Computed values

monoclinic ordered GaAs0.5Sb0.5 in No. 12 by DFT-PBEsol → N(E) within ~0.4 eV of EF 0.445 states/eV per atom